First-principles data

Q: What does r2SCAN meta-GGA give for the 36 Zn atoms in amorphous In-Ga-Zn-O (In:Ga:Zn = 1:1:2) (non-defective cell, melt-quench realization 3) (remark: not checked against measurements; a learned potential made the glass)?
A: The standard deviation of per-atom Zn 1s binding-energy shifts in the initial-state approximation is 0.30 eV, the minimum initial-state ΔBE(Zn 1s) referenced to the average BE is -0.60 eV and the most positive initial-state Zn 1s chemical shift from the average binding energy of these zinc atoms is 0.60 eV.

Q: What does r2SCAN meta-GGA give for the 24 Zn atoms in amorphous InGaZnO4 of low density (5.24 g/cm³) (defect-free, quenched sample 8) (remark: not checked against measurements; a learned potential made the glass)?
A: The standard deviation of per-atom Zn 1s binding-energy shifts in the initial-state approximation is 0.20 eV, the minimum initial-state ΔBE(Zn 1s) referenced to the average BE is -0.42 eV and the most positive initial-state Zn 1s chemical shift from the average binding energy of these zinc atoms is 0.66 eV.

Q: What does r2SCAN meta-GGA give for the 24 Zn atoms in amorphous In-Ga-Zn-O (In:Ga:Zn = 3:1:2) (non-defective cell, melt-quench realization 5) (remark: not checked against measurements; a learned potential made the glass)?
A: The standard deviation of per-atom Zn 1s binding-energy shifts in the initial-state approximation is 0.26 eV, the minimum initial-state ΔBE(Zn 1s) referenced to the average BE is -0.69 eV and the most positive initial-state Zn 1s chemical shift from the average binding energy of these zinc atoms is 0.63 eV.